Calculations on a two-dimensional crystal of ZrTaSe₄ with DFT-PBE yield a mean 2D Young's modulus of 70.49 N/m. Calculations on a two-dimensional crystal of AlBN₂ with PBE+D3 yield a mean 2D Young's modulus of 151.5 N/m. With GFN1-xTB (tight binding), we obtain for a two-dimensional crystal of B₄PN₃ a mean 2D Young's modulus of 195.8 N/m. Calculations on a two-dimensional crystal of GaTe (gallium monotelluride) with DFT-PBEsol yield a mean 2D Young's modulus of 58.72 N/m. With GFN1-xTB (tight binding), we obtain for a two-dimensional crystal of Mo₃SeS₅ a mean 2D Young's modulus of 78.22 N/m. Calculations on a two-dimensional crystal of AlN (aluminium nitride) with PET-OMAD-S (machine-learned potential) yield a mean 2D Young's modulus of 104.9 N/m. Calculations on a two-dimensional crystal of ordered GaSe₀.₅S₀.₅ with PET-OMAD-S (machine-learned potential) yield a mean 2D Young's modulus of 70.85 N/m. Calculations on a sheet of Ga6TeS2Se3 with DFT-PBE yield a mean 2D Young's modulus of 66.46 N/m. With DFT (r2SCAN), we obtain for a two-dimensional crystal of BiI₃ (bismuth(III) iodide) a mean 2D Young's modulus of 12.06 N/m. With DFT-PBE, we obtain for a two-dimensional crystal of Al₃BN₄ a mean 2D Young's modulus of 135.7 N/m. With DFT-PBEsol, we obtain for a sheet of InGaSSe a mean 2D Young's modulus of 63.30 N/m. Calculations on a two-dimensional crystal of W₃Te₅Se with DFT-PBEsol yield a mean 2D Young's modulus of 98.93 N/m.